compound, symmetry, system, theory, lowest optical phonon at the zone centre (negative if imaginary) [cm⁻¹]
In4Al3P2Sb5, "R3m, no. 160", fixed In4Al3As2Sb5 cell, r2SCAN, 24.90
In2AlBSb4, "Amm2, no. 38", -, PET-OMat-S (machine-learned potential), 29.58
Ba2AgAuO4, "C2/m, no. 12", +3.38% [100]/[001] shear strain, PBEsol, 42.02
RbKSe6At2, R3, -, r2SCAN, 10.88
Lu2PbBr2, "R-3m, no. 166", fixed Lu2PbCl2 cell, r2SCAN+D3(BJ), 76.23
La2FeZnO6, "R-3, no. 148", at a pressure of 20 GPa, CHGNet 0.3.0 (machine-learned potential), 73.27
PSN, "P4/mmm, no. 123", -, r2SCAN, -212.9
PdSnSb2, Cmmm, -, HSE06, 48.48